First-principles data

Crystal & Space group & Functional & Incompressibility [GPa] \\
\hline
V20BeSi4C7 & Cmm2 & r2SCAN meta-GGA & 248 \\
CuAgZn2 & P4/mmm & r2SCAN meta-GGA & 120 \\
Hf3Ni4As4 & Immm & r2SCAN meta-GGA & 164 \\
GaRuO4 & I4_1md & r2SCAN meta-GGA & 228 \\
Hf2MnSi2 & C2/m & r2SCAN meta-GGA & 140 \\
SrRe2O8 & P-3m1 & r2SCAN meta-GGA & 16 \\
hexagonal Cs2NaFeF6 & R-3m & r2SCAN+U & 39 \\
ScTe & P63/mmc & r2SCAN+rVV10 & 71 \\